First-principles data

| Crystal | Case | Functional | Remark | per-cell infrared absorption intensity for light polarized normal to the surface [km/mol] |
|---|---|---|---|---|
| α-cristobalite SiO2(101) with 4.9 single silanols per nm² | band of the skeletal bend at CH bonded to two C and Hf (the lower in wavenumber of 2 such; 4 modes per cell) at the reacting site before the step O-Hf(C5H5)2Cl* + H2O → O-Hf(C5H5)2(OH)* + HCl (earlier: HfCp2Cl2 binds at O-H and loses Cl as HCl), 1.6 nm² cell | r²SCAN+rVV10 | not checked against measurements | 0.7 |